Calculated properties

Crystal, Space group, Case, Method, Remark, Result
tetragonal Pd4Zn2GaSn, P4/mmm, -, r²SCAN, -, lattice parameter along the a axis 4.299 Å; length of lattice vector c 6.515 Å
orthorhombic NaTl3Br4, Cmmm, "neutral Tl monovacancy (V_Tl) (site 2 of 2), 32-atom cell", HSE06, -, calculated ε(lowest unoccupied) − ε(highest occupied) 0.000 eV
tetragonal YbRu2Ge2, I4/mmm, "neutral Yb monovacancy (V_Yb), 25-atom cell, from the pure elements", r²SCAN, doubtful, ΔE_f 4.2 eV
tetragonal AgHg2AlSe4, I-42m, -, PBEsol, -, E_form -0.4 eV atom⁻¹
tetragonal Ta2WSi2(101) surface, P4/mbm, 12.4 Å film, HSE06, -, calculated band-gap energy 0.0 eV
Ni6Zn2Ge, P-62m, "(10-10) surface, 17.6 Å film", vdW-DF2, -, WF 5.1 eV
trigonal MgAl11N8As4, P3m1, middle pair, OFR2, doubtful: it includes the strain energy of another functional's geometry, energy change ΔE on forming the pair from isolated defects 0.621 eV
tetragonal Ba2AgIn7, P-4m2, "neutral In monovacancy (V_In) (site 3 of 5), 30-atom cell", PBEsol, -, density of electronic states g(E) within roughly 0.4 eV on either side of the Fermi level 0.406 states/eV per atom
L21 GdAu2In(110) surface, -, 4.9 Å film, HSE06, doubtful, spin polarization near the Fermi level 1.14 %
rhombohedral BaPb2Sc4O9, R-3m, -, HSE06, -, E_form -2.9 eV atom⁻¹
γ-Nb4N3, -, "Ir on the Nb site (Ir_Nb) (5-fold site), 1 in 20", PET-OMAD-S (machine-learned potential), -, substitutional energy 3.6 eV
MgO2, Pa-3, "(110) surface, 6.8 Å film", HSE06, -, ionization potential 6.3 eV
monoclinic MgTiTa2O8, C2, "neutral Ta monovacancy (V_Ta) (6-fold site), 24-atom cell, from the pure elements", LDA, doubtful: it includes the strain energy of another functional's geometry, ΔE_f 16.8 eV
orthorhombic NbWRh2Ni4, Cmmm, -, PBEsol, -, mean atomic volume 13 Å³ per atom
rhombohedral AgF2H, R-3m, "neutral Ag monovacancy (V_Ag), 32-atom cell", r²SCAN, "doubtful: the moment doesn't fit the electron count, so bands are partly filled on this k-mesh", total spin moment per cell 0.864 μ_B; largest local magnetic moment (spin contribution) 0.214 μ_B
LaAlGeO5, C2/c, "H substituting for O (3-fold site), 1 in 20", r²SCAN-L, doubtful: it includes the strain energy of another functional's geometry, substitutional energy 6.1 eV
orthorhombic HgZn3STe3, Amm2, "neutral Te monovacancy (V_Te) (next to 4 Zn), 32-atom cell", HSE06, -, calculated largest gap near E_F 0.884 eV; calculated ε(lowest unoccupied) − ε(highest occupied) 0.884 eV
NaCu3ZrTeSeS2, Cm, -, DD-RSH-CAM+SOC, -, calculated band-gap energy 2.9 eV
tetragonal Cu3In, I4/mmm, -, HSE06, -, calculated band-gap energy 0.0 eV
monoclinic Ag3Al, C2/m, -, r²SCAN, -, density of electronic states g(E) within roughly 0.4 eV on either side of the Fermi level 0.268 states/eV per atom
rhombohedral CuPtF6, R-3, -, PBEsol, -, net spin moment 0.1 Bohr magnetons per atom
WRu4Al3, I4/mmm, "(100) surface, 6.4 Å film", r²SCAN+SOC, -, density of electronic states g(E) within roughly 0.2 eV on either side of the Fermi level 0.742 states/eV per atom
D88 Zr5Si3, -, "Mo on the Zr site (Mo_Zr) (8-fold site), 1 in 20", r²SCAN, -, density of electronic states g(E) within roughly 0.4 eV on either side of the Fermi level 0.502 states/eV per atom
tetragonal CaPtAuAl2(100) surface, P4/nmm, 8.6 Å film, PBEsol, -, specific surface energy 1.2 J/m^2